Calculated properties

According to DFT-r2SCAN, Y3Rh2Si4 (C2/m) has a 400–700 nm absorption cross section per volume of a sphere in water in the small-particle limit of 16 μm²/μm³ and a 700–1350 nm absorption cross section per volume of a sphere in water in the small-particle limit of 6.2 μm²/μm³.
According to r2SCAN+rVV10, LaRuSb2 (lanthanum ruthenium antimonide) (P4/nmm, No. 129) has a 5s orbital population per Sb atom (occupied states) of 1.6, a barycentre of the filled part of the Sb 5s band referenced to the Fermi energy of -9.53 eV, a 5p orbital population per Sb atom (occupied states) of 3.3 and a barycentre of the filled part of the Sb 5p band referenced to the Fermi energy of -3.05 eV.
At the DFT-r2SCAN level, Ca3Au4In4 intermetallic (Immm, No. 71) (remark: metallic, and in good metals electrons carry most of the heat) shows a Pugh ratio (K/G) of 3.36, a longitudinal sound velocity v_L of 3.34 km s⁻¹, a transverse elastic wave velocity v_t of 1.54 km s⁻¹, a Debye-averaged speed of sound of 1.74 km s⁻¹, a Debye temperature T_D of 180 K and a theoretical minimum κ_L of 0.43 W/mK.
At the DFT-r2SCAN level, Pd3Cu2Au7 intermetallic (Fmmm, No. 69) shows a Pd-4d N(E_F) per eV per Pd atom of 0.28, a Cu-3d N(E_F) per eV per Cu atom of 0.089 and an Au-5d N(E_F) per eV per Au atom of 0.10.
At the DFT-r2SCAN level, Y2AsSe (P4/mmm, No. 123) shows an atomic volume of 24.2 Å³ per atom.
At the r2SCAN+rVV10 level, Ca2ScHfSb4 (P2/m) shows a 44 component of the elastic stiffness tensor in Voigt notation of 44.9 GPa, a 55 component of the elastic stiffness tensor in Voigt notation of 44.2 GPa, a 66 component of the elastic stiffness tensor in Voigt notation of 30.7 GPa, a 15 component of the elastic stiffness tensor in Voigt notation of -20.7 GPa, a 25 component of the elastic stiffness tensor in Voigt notation of 20.8 GPa and a 35 component of the elastic stiffness tensor in Voigt notation of -0.3 GPa.
According to r2SCAN+rVV10, Cs2SnI4Br2 (C2/m, No. 12) has a hole mass along the b-axis of 0.60 m0, a hole mass parallel to the c-axis of 0.67 m0 and a hole effective mass perpendicular to the bc plane of 48 m0.
At the DFT-r2SCAN level, MgNi6Sn6 (P6/mmm) shows an intensity reflection coefficient at 450 nm of 48 %, an intensity reflection coefficient at 550 nm of 50 %, an intensity reflection coefficient at 633 nm of 53 % and an intensity reflection coefficient at 650 nm of 53 %.
At the r2SCAN+U level, NiMnP2O7 (C2, No. 5) shows an E(VB) − E(VB−1) in the spin channel of the valence-band maximum of 0.59 eV.
According to r2SCAN+U, LiCoRuF6 (lithium cobalt ruthenium fluoride) (P-31c, No. 163) has a principal EFG component V_zz at the Li site of -0.055 ×10²¹ V/m², a η_Q(Li) of 0.00, a Li NQCC (absolute value) of 0.053 MHz, a highest zero-field quadrupole resonance frequency of the Li nuclei of 0.027 MHz, a principal EFG component V_zz at the Co site of 9.95 ×10²¹ V/m² and a η_Q(Co) of 0.00.
At the DFT-r2SCAN level, Sc2RhB6 (scandium rhodium boride) (Pbam, No. 55) shows an interband ε_2 at 3 eV of 15 and an interband ε_2 at 5 eV of 8.4.
At the DFT-r2SCAN level, SrIn5Ga intermetallic (P4/mmm, No. 123) shows a real permittivity ε′ at 633 nm of -20 and an imaginary part of the dielectric function at 633 nm of 24.
At the DFT-r2SCAN level, LuFe4Al8 intermetallic (I4/mmm, No. 139) shows a logarithmic derivative of the magnetic moment with respect to volume of 1.58 and a B of 120 GPa.
According to r2SCAN+U+rVV10, CrI2Br (C2/m) has a Cr magnetic moment of 3.04 μB, an I magnetic moment of -0.10 μB and a Br magnetic moment of -0.06 μB.
At the DFT-r2SCAN level, TiCoB (titanium cobalt boride) (Pnma, No. 62) shows a ΔE_f of -0.62 eV per atom.
At the DFT-r2SCAN level, NaLaNb4O12 (I4/mmm) shows a VB1–VB2 splitting of 0.00 eV.